First-principles data

Hf2Rh2Au (P4/mbm), (100) surface, 11.0-Å-thick slab by HLE17 -> computed band-gap energy 0.00 eV
CoNi4Si10 (I4/m), (100) surface, 8.5-Å-thick slab by vdW-DF-C09 -> electronic density of states near the Fermi level (within about 0.2 eV) 0.341 states/eV per atom
MgZr3Co2 (P4/mmm), (101) surface, 5.9-Å-thick slab by HSE06 hybrid DFT -> computed band-gap energy 0.00 eV
NaCl-type silver monofluoride, (001) surface, 12.2-Å-thick slab by DFT (PBEsol) -> electronic density of states near the Fermi level (within about 0.2 eV) 0.455 states/eV per atom
Heusler MnCo2Ge, Mg_Mn, 1-in-8 replacement by r2SCAN meta-GGA -> cell parameter a 5.694 Å, mean distance between the dopant and its 8 nearest neighbours 2.509 Å, relative change in volume per atom 0.464 %
HfTi2Ge2 (P4/mbm) by r2SCAN meta-GGA -> cell parameter a 6.987 Å, c lattice constant 3.459 Å, ρ 8.250 g/cc, average nearest-neighbor distance 2.632 Å, shortest nearest-neighbor distance 2.577 Å
GdFeC2 (Amm2) by DFT (PBEsol) (remark: doubtful) -> ΔEf -0.34 eV/atom
SrPdP (P2_13), Ag_Pd, 1-in-8 replacement by r2SCAN meta-GGA -> electronic density of states near the Fermi level (within about 0.4 eV) 0.362 states/eV per atom